DFT results

* Mo(110) with one threefold-site O atom per two top-layer Mo atoms (2×1 periodicity), surface Mo atom (bonded to O and 10 Mo, and to F of the adsorbate; 1.2 Å below the adsorbate-free surface's top heavy atom; one of 2 alike) beside reacted SiF4 (split into F3Si (on O) and F (on Mo)), at a coverage of 0.89/nm²: PBEsol ΔSCF on r2SCAN+rVV10 geometries (remark: its lab check passed, but had no case like this; other products may be lower) Mo 3d5/2 BE (vs. EF, one-point calibration to experiment) 228.05 eV, Mo 3d5/2 chemical shift referenced to the substrate's own Mo 3d5/2 line 0.15 eV